ZrBaSi₂O₇(100) [P2₁/c], terminated by O over O and Si, from the bulk band edges / DFT-HSE06 / ionization potential 8.1 eV
Ca2FeO3Cl [P4/nmm], (102) surface, ending in O over Fe, Ca, O and O, from the bulk band edges / r2SCAN+U / ionization potential 4.8 eV
calcium pyroniobate(101̄) [P2₁], terminated by O over O and Ca, from the bulk band edges / DFT-r2SCAN / ionization potential 7.0 eV
BeZnSe₂(110) [Pna2₁], terminated by Zn over Se, from the bulk band edges / DFT-HSE06 / ionization potential 6.3 eV
bismuth platinate(111) [Fd3̄m], terminated by 3 O over BiPt₃, from the bulk band edges / DFT-r2SCAN / ionization potential 4.8 eV
ZnMgSeS(101̄4) [R3m], terminated by Zn over SeS, from the bulk band edges / DFT-HSE06 / ionization potential 6.4 eV
LaInPO [R-3m], (01-12) surface, ending in In over P, from the bulk band edges / DFT-r2SCAN / ionization potential 4.2 eV
Li₄TeO₅(1̄11) [P1̄], terminated by Li over Li and O, from the bulk band edges / DFT-r2SCAN / ionization potential 6.3 eV
DyTlTe₂(101̄4) [R3̄m], terminated by Te over TlDy, from the bulk band edges / DFT-HSE06 (remark: 4f levels left out) / ionization potential 4.1 eV
C₈H₄ClN₂OTl(012) [P2₁/c], terminated by H over 2 H (out of TlH₂), Tl (out of TlH₂) and C, from the bulk band edges / DFT-HSE06 / ionization potential 5.7 eV
Bi₂Sr₂O₂Se₃(010) [C2/m], terminated by Se (out of Bi2Sr2O2Se3) over Sr2Bi2O2Se2 (out of Bi2Sr2O2Se3) and Bi2Sr2O2Se3, from the bulk band edges / DFT-r2SCAN / ionization potential 5.1 eV
MgCu₂SiSe₄(105) [I4̄2m], terminated by Cu over Se and Mg, from the bulk band edges / DFT-HSE06 / ionization potential 5.7 eV
LiBS₂O₈(001) [Pc], terminated by a half layer of O over O, a half layer of O and S, from the bulk band edges / DFT-r2SCAN / ionization potential 10.0 eV
pseudowollastonite (calcium metasilicate) [C2/c], (112) surface, terminated by O (out of SiO₄) over Ca (out of CaSi), O, a half layer of Ca₂Si₂O₄, O, O, Si (out of CaSi), CaO₂, SiO₃ (out of SiO₄) and Ca₂SiO₂, from the bulk band edges / DFT-r2SCAN / ionization potential 7.5 eV
Gd₂(C₃H₂O₆)₃·6H₂O(0001) [R32], terminated by 3 H over 3 H and 3 O, from the bulk band edges / DFT-HSE06 / ionization potential 7.4 eV
Sn₃Ba₄O₁₀(100) [I4/mmm], terminated by Sn3Ba4O10 over Sn3Ba4O10, from the bulk band edges / DFT-r2SCAN / ionization potential 4.9 eV